Computed values

Task: estimate the DFT-PBEsol result for SnN3Cl (P21/m).
Answer: average distance from the Sn site to its 9 nearest neighbors 2.853 Å